According to PBEsol, tetragonal Au1 Cs1 H3 (I4/mmm) has a bulk modulus of 16 GPa. At the PET-MAD-S 1.6 (machine-learned potential) level, monoclinic Fr2 Li1 Na3 P2 (Pm) shows a bulk modulus of 18 GPa. At the SevenNet-l3i5 (machine-learned potential) level, monoclinic Ge1 Pd3 Si2 Ti2 Zr1 (Cm) shows a bulk modulus of 136 GPa. According to MACE-MPA-0 (machine-learned potential), monoclinic Hf1 O4 V1 (P2/c) has a bulk modulus of 161 GPa. At the PBEsol level, tetragonal ordered In0.4Ga0.6Sb (I-4m2) shows a bulk modulus of 47 GPa. According to MACE-MPA-0+D3(BJ) (machine-learned potential), Sr2ZnPBi (Cmc21) has a bulk modulus of 42 GPa. At the PET-MAD-S 1.6 (machine-learned potential) level, Be3ZnSeTe3 (Pmm2) shows a bulk modulus of 56 GPa. At the PBEsol level, tetragonal Al1 Co1 Pt1 Ti1 (I-4m2) shows a bulk modulus of 206 GPa. At the PBEsol level, cubic Ir1 Mg1 Sc1 Zr1 (F-43m) shows a bulk modulus of 126 GPa. According to SevenNet-0 (machine-learned potential), hexagonal Al3 Ge2 Hf3 Pt1 (P-62m) has a bulk modulus of 113 GPa. At the EAM (force field) level, triclinic Co6 Fe4 Ni5 Pd1 (P1) shows a bulk modulus of 157 GPa. According to PBEsol, Mg5Zr3Ta (Imm2) has a bulk modulus of 61 GPa. According to PET-OMat-S (machine-learned potential), hexagonal Ni2 Ti1 (P63/mmc) has a bulk modulus of 183 GPa. At the r²SCAN level, triclinic Al1 Ga1 P2 Se4 Te4 (P1) shows a bulk modulus of 18 GPa. At the MACE-MPA-0 (machine-learned potential) level, hexagonal Co6 Si6 Zr1 (P6/mmm) shows a bulk modulus of 202 GPa. At the SevenNet-0+D3(BJ) (machine-learned potential) level, monoclinic S2 Se4 Zr3 (C2/m) shows a bulk modulus of 30 GPa.